reaction RuCp2* + H* → Ru(Cp)* + CpH* on Ru(0001) precovered with 10.1 H per nm², slab cell with a surface area of 1.59 nm²; harmonic transition-state theory on RPBE//rev-vdW-DF2 (remark: the search may have missed a lower arrangement of the layer; the path may rise further; only an estimate, as no saddle converged; may be too fast, as any rise to the separated fragments isn't counted); base-10 logarithm of the per-site forward rate constant in s⁻¹ at 200 °C and unit coverages: -4.0; base-10 logarithm of the per-site forward rate constant in s⁻¹ at 300 °C and unit coverages: -1.0; base-10 logarithm of the per-site forward rate constant in s⁻¹ at 400 °C and unit coverages: 1.2